At the r²SCAN level, a Ga atom (bonded to 4 O; 3.43 Å from the defect) at an O vacancy holding two H (charge +2; as one H on metal and a hydroxyl; the missing O was bonded to 2 In, 1 Ga and 1 Zn; nearest metals Ga at 1.9 Å, In at 2.2 Å, In at 2.6 Å, Zn at 2.6 Å and Zn at 3.5 Å) in underdense amorphous InGaZnO4 of density 4.75 g/cm³ (remark: not checked against measurements; a learned potential made the glass; without the cell's charged background, about 0.2 eV higher per unit of positive charge; with the core hole its sign may differ) shows an initial-state Ga 1s binding energy relative to the average for gallium in the defect-free film of 0.00 eV and a Ga 1s binding energy shift in the initial-state approximation, relative to the same atom without the defect of 0.43 eV.
At the transition-state theory on r2SCAN+rVV10 level, MoCl5 adsorbed on a full inhibitor layer of benzenethiol (bound by PhSH → C6H5S* + ½ H2; 2.8 per nm²), less one molecule per cell, on clean TiN (100) facet (1.78 nm² cell) (remark: not checked against measurements; the inhibitors move aside, over an unknown barrier; with estimated vibrations) shows an Arrhenius activation energy of molecular desorption at 400 °C of 5.34 eV, a log₁₀ of the Arrhenius prefactor for desorption of the intact molecule, in s⁻¹, at 400 °C of 19.3, a common logarithm of k_des in s⁻¹ for the molecularly adsorbed species leaving intact at 250 °C of -32.2, a common logarithm of k_des in s⁻¹ for the molecularly adsorbed species leaving intact at 400 °C of -20.7 and a common logarithm of k_des in s⁻¹ for the molecularly adsorbed species leaving intact at 550 °C of -13.4.
According to r2SCAN+rVV10, the reaction MoO2Cl2 → MoO2Cl* + Cl* at a full inhibitor layer of trimethoxy(propyl)silane (bound by Si(nPr)(OMe)3 → SiC6H15O3* + ½ H2; 1.9 per nm²) on pristine Ru(0001) (1.57 nm² cell) (remark: not checked against measurements; the inhibitors move aside, over an unknown barrier; the top may be a constrained point on the way into the layer) has an apparent activation energy relative to the separated reactants of -0.60 eV.
At the rev-vdW-DF2 level, the BF(a) → B(a) + F(a) dissociation step on the Mo(110) facet (remark: not checked against measurements) shows a surface reaction energy ΔE, each adsorbate in its own cell of 0.37 eV.
At the RPBE level, a single Co adatom on Cu(100) with Si in a quarter of its top layer (remark: the same calculation in r2SCAN+rVV10 missed its lab check on metal adatoms; the adatom is metastable, as it's lower once it enters or rearranges the surface; the added element's arrangement is assumed) shows a ΔE_ads from the free atom (negative = exothermic) of -2.919 eV.
At the PBEsol (partly with r2SCAN force constants) + T-matrix and Boltzmann transport level, Sc on C's site in 3C-SiC (F-43m) (charge +3, Sc relaxed off the site, like an interstitial beside a vacancy, no free-carrier scattering) (remark: the same calculation in r2SCAN missed its lab check on dopants that give free carriers; the defect's scattering is probably a little low; rough, as it's largely extrapolated to long waves; from a small supercell, whose images affect the defect strongly) shows a lattice thermal conductivity at 300 K for a defect concentration of 1 × 10²¹ cm⁻³ of 47.5 W/(m K).
According to r2SCAN+rVV10, wurtzite AlN with Zn on 25% of the cation sites and Si on 25% of the cation sites (stress-free, one quasi-random Al24Zn12Si12N48 cell) (remark: this method missed its lab check) has a high-frequency dielectric constant perpendicular to the c axis of 4.61 and an ε∞ parallel to c of 4.78.
At the GGA-PBEsol level, the noncentrosymmetric orthorhombic Pca2₁ polymorph of HfO2 ((011) film at -2% biaxial strain, uniform polarization reversal with oxygen crossing the cation planes, through Pbcm) (remark: not checked against measurements) shows a ferroelectric switching barrier of 165.5 meV per formula unit and a spontaneous polarization Ps (half the switched charge along c) of 66.2 μC/cm².
According to HSE, a vacancy of Al next to a vacancy of O in theta-Al2O3 (C2/m) (charge +2, spin 3/2, on the Al site with 4 O at a mean 1.77 Å and the O site with 3 Al at a mean 1.83 Å, about Cs symmetry, nucleus: O with 3 Al at 1.79 to 1.94 Å, 4.77 Å from the atom with the most spin, mean of 2 alike) (remark: the ground state is unsure) has a p-projected spin magnetization within the atom's PAW sphere of 0.386 electrons.
According to HSE, ruthenium at an interstitial site in ordered InAs0.25P0.75 (P-43m, no. 215) (an ordered alloy) (remark: a lower state may be missing; a charge may not be stable; this method missed its lab check) has a highest stable charge state of 2 e.
At the scalar-relativistic r2SCAN level, an isolated pair of neutral Mo and In atoms (lowest electronic state found, classical scattering by the repulsive part of the potential, by centre-of-mass energy) (remark: not checked against measurements) shows an elastic momentum-transfer cross section Qm at 100 eV of 5.27 Å², an elastic momentum-transfer cross section Qm at 300 eV of 3.28 Å², an elastic momentum-transfer cross section Qm at 1000 eV of 1.85 Å² and an elastic momentum-transfer cross section Qm at 3000 eV of 1.01 Å².
At the PBE0-D3(BJ) level, the gas-phase reaction Ag(dmap) + H2O → Ag(OH) + Hdmap (dmap: 1-dimethylamino-2-propoxo) (remark: not checked against measurements) shows a reaction enthalpy at 298 K of 35.0 kJ/mol and an entropy of reaction at 298 K and 1 bar of 24 J/(mol K).